{"formula": "trigonal Al₂Cd₂Se₃Te₂", "sg": "P-3m1, trigonal", "xc": "r2SCAN0", "calculated band gap [eV]": 2.77}
{"formula": "orthorhombic Na₃BrI₂", "sg": "Imm2, orthorhombic", "xc": "B3PW91", "calculated band gap [eV]": 5.16}
{"formula": "titanium(IV) sulfide (TiS₂)", "case": "nanosheet, +2% biaxial strain in its plane", "xc": "PBEsol", "remark": "doubtful: the gap is so narrow that the bands may be crossed or inverted", "calculated band gap [eV]": 0.09}
{"formula": "rhombohedral Zn₄MgS₃Te₂", "sg": "R3m, rhombohedral", "xc": "HSE06", "calculated band gap [eV]": 1.30}
{"formula": "MgLa2ZrO6", "sg": "R-3", "case": "+1.5% biaxial strain in the (0001) plane, other dimensions held", "xc": "r2SCAN+rVV10", "calculated band gap [eV]": 4.61}
{"formula": "rhombohedral Ga₄NAs₂P", "sg": "R3m, rhombohedral", "case": "at 7.5 GPa", "xc": "HSE06", "calculated band gap [eV]": 0.00}
{"formula": "hexagonal NbBaAs₂", "sg": "P6₃/mmc, hexagonal", "xc": "r2SCAN", "calculated band gap [eV]": 0.00}
{"formula": "triclinic C₁₆H₁₅", "sg": "P-1, triclinic", "case": "at 0.5 GPa", "xc": "DD-RSH-CAM", "calculated band gap [eV]": 2.27}
{"formula": "trigonal BeCd₂Mg₃Se₆", "sg": "P3m1, trigonal", "xc": "LDA", "calculated band gap [eV]": 1.24}
{"formula": "tetragonal V₄NO", "sg": "I4₁md, tetragonal", "xc": "vdW-DF2", "calculated band gap [eV]": 0.00}
{"formula": "orthorhombic BiSc₄Se₃", "sg": "Fmmm, orthorhombic", "xc": "HSE06", "calculated band gap [eV]": 0.00}
{"formula": "trigonal GeSi₃C₃Sn", "sg": "P3m1, trigonal", "case": "-2% uniaxial strain along [0001]", "xc": "r2SCAN+rVV10", "calculated band gap [eV]": 0.00}
{"formula": "cubic SnAuRhTi", "sg": "F-43m, cubic", "case": "on the lattice of TiRhCuSn", "xc": "HSE06", "calculated band gap [eV]": 0.00}
{"formula": "cubic CdPd₇", "sg": "Fm-3m, cubic", "xc": "HISS", "calculated band gap [eV]": 0.00}
{"formula": "Pb3SnTi2O9", "sg": "P4/mmm", "case": "at 1.5 GPa", "xc": "r2SCAN", "calculated band gap [eV]": 2.11}
{"formula": "orthorhombic MoTa₂O₈", "sg": "Cmm2, orthorhombic", "case": "+2.25% shear strain between [010] and [001]", "xc": "HSE06@PBE", "remark": "doubtful: the cells may differ in a second way, such as a distortion that only some of them made, so their differences needn't come from the stated change", "calculated band gap [eV]": 2.94}
{"formula": "triclinic C₄H₉NO₂Se", "sg": "P-1, triclinic", "case": "at 1.5 GPa", "xc": "LDA", "calculated band gap [eV]": 3.42}
{"formula": "tetragonal AlW₂V₃", "sg": "P4/mmm, tetragonal", "xc": "TM", "calculated band gap [eV]": 0.00}
{"formula": "tetragonal AgSc₃CdMg", "sg": "I4/mmm, tetragonal", "xc": "HSE06", "calculated band gap [eV]": 0.00}
{"formula": "monoclinic V₂GaAlO₈", "sg": "Cm, monoclinic", "xc": "r2SCAN", "calculated band gap [eV]": 2.53}
{"formula": "monoclinic C₄H₇N₃S₂", "sg": "P2₁/c, monoclinic", "xc": "rVV10", "remark": "doubtful: the cells may differ in a second way, such as a distortion that only some of them made, so their differences needn't come from the stated change", "calculated band gap [eV]": 1.16}
{"formula": "monoclinic BiAs₂InSe₂Te₄", "sg": "Pm, monoclinic", "xc": "sX-LDA", "calculated band gap [eV]": 0.31}
{"formula": "tetragonal potassium ferrate(V) (K₃FeO₄)", "sg": "I4/mmm, tetragonal", "xc": "HSE03", "calculated band gap [eV]": 0.93}
{"formula": "tetragonal Sn₂PbSrO₆", "sg": "P4₂/mcm, tetragonal", "xc": "DD-r2SCANH", "calculated band gap [eV]": 3.76}